Calculated properties

HSE (33% exact exchange) with PBEsol spin-orbit shift gives CuI with 40% CuBr, doped with 10^18 cm⁻³ Li, grown at 350 °C with anion share 1 an EA − EV of 0.185 eV.
r2SCAN+rVV10 predicts that rock-salt ZrAs has a formation energy of -1.29 eV atom⁻¹.